Simulation summary

## Pca2_1 ZrO2 (111) slab in vacuum (5 cation layers), polar axis c, with 4 HF taken up on each face per 46 Å² cell
r2SCAN on r2SCAN+rVV10 geometries results
remark: not checked against measurements
energy of the parent bulk crystal relative to the bulk monoclinic (P21/c) phase: 50.0 meV per cation

## a free-standing (010) film of 6 cation layers cut from non-polar orthorhombic (Pbcn) Hf0.5Zr0.5O2, indexed on a 4.9 × 5.7 × 5.2 Å cell, Hf and Zr in alternate planes, with 1 H2O taken up on each face per 26 Å² cell
r2SCAN+rVV10 results
remark: not checked against measurements
energy of the parent bulk crystal relative to the bulk monoclinic (P21/c) phase: 131.9 meV per cation

## a free-standing (110) film of 6 cation layers cut from tetragonal (P42/nmc) HfO2, indexed on a 3.6 × 3.6 × 5.2 Å cell, with 1 HCl taken up on each face per 26 Å² cell
r2SCAN+rVV10 results
remark: not checked against measurements
energy of the parent bulk crystal relative to the bulk monoclinic (P21/c) phase: 127.8 meV per cation